compound, space group, system, method, remark, isotropic ¹⁹⁹Hg hyperfine coupling a [MHz], axial ¹⁹⁹Hg hyperfine coupling b (A∥ = a + 2b) [MHz]
InGaZnO₄, #10, "mercury dopant on a gallium site, Ga and Zn ordered in rows, charge 0, spin 1/2, about Cs symmetry, nucleus: Hg with 5 O at 2.09 to 2.21 Å, part of the defect, 2.18 Å from the atom with the most spin", DD-PBE0 on HSE06 geometries, the isotropic part lacks core polarization, -1913, 135